DFT results

Rh(acac)(CO)2* → Rh(CO)2* + acac* on Rh(211) with 7.3 CO nm⁻² preadsorbed, 1.78 nm² cell, acac: acetylacetonate
functional: harmonic transition-state theory on rev-vdW-DF2
remark: this method missed its lab check on clean surfaces' barriers; may be too fast, as any rise to the separated fragments isn't counted
log10 kf(200 °C) in s⁻¹: 5.8
log10 kf(300 °C) in s⁻¹: 7.1
log10 kf(400 °C) in s⁻¹: 8.0
log10 γ (reaction probability per gas-phase collision with the surface, no blocking by the layer, 300 °C): 0.0

reaction Ru(C6H6)(tmm)* → Ru(tmm)* + C6H6* on Ru(0001) precovered with 7.5 CO per nm², 1.59 nm² cell, tmm: trimethylenemethane
functional: harmonic transition-state theory on rev-vdW-DF2
remark: this method missed its lab check on clean surfaces' barriers; DFT didn't follow the whole path; may be too fast, as any rise to the separated fragments isn't counted
log10 kf(200 °C) in s⁻¹: 2.0
log10 kf(300 °C) in s⁻¹: 3.9
log10 kf(400 °C) in s⁻¹: 5.2

the reaction SiH2I2* → SiHI2* + H* on Si-terminated CoSi2(111) precovered with 3.6 CO per nm², 1.12 nm² cell
functional: harmonic transition-state theory on r2SCAN+rVV10//rev-vdW-DF2
remark: the same calculation in rev-vdW-DF2 missed its lab check on clean surfaces' barriers
log10 kf(200 °C) in s⁻¹: 6.5
log10 kf(300 °C) in s⁻¹: 7.6
log10 kf(400 °C) in s⁻¹: 8.3
lg(k_rev/s⁻¹) at 300 °C, site-normalised, unit coverages: 1.0
log10 γ (reaction probability per gas-phase collision with the surface, no blocking by the layer, 300 °C): -4.7

surface reaction ZnF(ads) + H(ads) → Zn(ads) + HF(ads) on Pt(111)
functional: harmonic transition-state theory on r2SCAN+rVV10//rev-vdW-DF2
remark: the same calculation in rev-vdW-DF2 missed its lab check on barriers; the path's real top is probably higher; only an estimate, as no saddle converged
log10 k_fwd (s⁻¹ per site, unit coverages) at 200 °C: 3.9
log10 k_fwd (s⁻¹ per site, unit coverages) at 300 °C: 5.8
log10 k_fwd (s⁻¹ per site, unit coverages) at 400 °C: 7.0
lg(k_rev/s⁻¹) at 300 °C, site-normalised, unit coverages: 12.9

H loss from adsorbed H2O2 to give OOH* and H* on Ir(111) after preadsorption of 1.9 C5H5 per nm², surface cell area 1.61 nm²
functional: harmonic transition-state theory on RPBE//rev-vdW-DF2
remark: the layer has a lower arrangement that the search missed; the reactant is unbound in this method, so this means little
log10 kf(200 °C) in s⁻¹: 10.1
log10 kf(300 °C) in s⁻¹: 10.5
log10 kf(400 °C) in s⁻¹: 10.8

adsorbed cyclo[C(CH3)(SiCl3)CHCHCHCH] → adsorbed methylcyclopentadienyl + adsorbed SiCl3 on ZrSi2(021), Si-terminated, axes c < a < b
functional: harmonic transition-state theory on optB88-vdW//rev-vdW-DF2
remark: the same calculation in rev-vdW-DF2 missed its lab check on barriers; further bonds break past the saddle
log10 kf(200 °C) in s⁻¹: 0.5
log10 kf(300 °C) in s⁻¹: 3.0
log10 kf(400 °C) in s⁻¹: 4.8
lg(k_rev/s⁻¹) at 300 °C, site-normalised, unit coverages: -7.3
log₁₀ of the surface reaction probability per collision from the gas phase at 300 °C: -5.7

dissociation of adsorbed Al(C2H5)F into adsorbed AlF and C2H5 on the Al-terminated NiAl(100) surface
functional: harmonic transition-state theory on RPBE//rev-vdW-DF2
log10 kf(200 °C) in s⁻¹: 6.1
log10 kf(300 °C) in s⁻¹: 7.2
log10 kf(400 °C) in s⁻¹: 8.0
lg(k_rev/s⁻¹) at 300 °C, site-normalised, unit coverages: 3.7

the reaction N2H4* → 2 NH2* on Mo(110) precovered with 2.3 acac per nm², 1.75 nm² cell, acac: acetylacetonate
functional: harmonic transition-state theory on rev-vdW-DF2
remark: this method missed its lab check on clean surfaces' barriers; the layer has a lower arrangement that the search missed
log10 kf(200 °C) in s⁻¹: 10.0
log10 kf(300 °C) in s⁻¹: 10.6
log10 kf(400 °C) in s⁻¹: 11.1

the reaction Al(CH3CH(CH2)CH3)3* → Al(CH3CH(CH2)CH3)2* + CH3CH(CH2)CH3* on Al-terminated θ-CuAl2(001) precovered with 7.1 Cl per nm², 1.83 nm² cell
functional: harmonic transition-state theory on optB88-vdW//rev-vdW-DF2
remark: the same calculation in rev-vdW-DF2 missed its lab check on clean surfaces' barriers; the surface itself rearranges; it may split as it lands; the layer rearranges into a higher form than its reference, and a lower one may exist; may be too fast, as any rise to the separated fragments isn't counted
log10 kf(200 °C) in s⁻¹: -1.0
log10 kf(300 °C) in s⁻¹: 1.1
log10 kf(400 °C) in s⁻¹: 2.6

reaction PtCl2(CO)2* → PtCl2(CO)* + CO* on Si-terminated PtSi(011) (axes b < a < c) precovered with 17.7 Pt per nm², surface cell area 1.58 nm²
functional: harmonic transition-state theory on optB88-vdW//rev-vdW-DF2
remark: the same calculation in rev-vdW-DF2 missed its lab check on clean surfaces' barriers; the surface itself rearranges; an adsorbed state may be short-lived; may be too fast, as any rise to the separated fragments isn't counted
log10 kf(200 °C) in s⁻¹: 12.6
log10 kf(300 °C) in s⁻¹: 12.7
log10 kf(400 °C) in s⁻¹: 12.7

the reaction CH3C(CH)NC(CH2)NC(CH2)CH3* → CH3C(CH)NC(CH2)NC(CH2)CH2* + H* on Al/Cu-terminated η2-CuAl(001) (axes b < c < a)
functional: harmonic transition-state theory on optB88-vdW//rev-vdW-DF2
remark: the same calculation in rev-vdW-DF2 missed its lab check on barriers
log10 kf(200 °C) in s⁻¹: 2.8
log10 kf(300 °C) in s⁻¹: 4.5
log10 kf(400 °C) in s⁻¹: 5.7
lg(k_rev/s⁻¹) at 300 °C, site-normalised, unit coverages: 8.2

the reaction SiH2I2* → SiH2I* + I* on Co/Si-terminated CoSi(100) precovered with 0.6 iPr-dad per nm², 1.56 nm² cell, iPr-dad: 1,4-diisopropyl-1,4-diazabutadiene
functional: harmonic transition-state theory on rev-vdW-DF2
remark: this method missed its lab check on clean surfaces' barriers; an adsorbed state may be short-lived; it may split as it lands
log10 kf(200 °C) in s⁻¹: 11.9
log10 kf(300 °C) in s⁻¹: 12.1
log10 kf(400 °C) in s⁻¹: 12.2